Calculated properties

- V3Cr (space group Immm, #71): HSE06 (remark: without LO-TO splitting) highest zone-center phonon 305 cm⁻¹
- In2GaAsSb2 (space group P3m1, #156): rev-vdW-DF2 (remark: without LO-TO splitting) highest zone-center phonon 203 cm⁻¹